Calculations on ordered Na0.5Li0.5H3Si2O6 (Cc, #9) with LDA (remark: doubtful: it includes the strain energy of another functional's geometry) yield a formation energy referenced to the Fdd2 phases of NaH3Si2O6 and LiH3Si2O6 of 0.168 meV per atom.
With r2SCAN+D3(BJ), we obtain for ordered Na0.25Li0.75H3Si2O6 (P1, #1) (remark: doubtful: it includes the strain energy of another functional's geometry) a formation energy referenced to the Fdd2 phases of NaH3Si2O6 and LiH3Si2O6 of 0.710 meV per atom.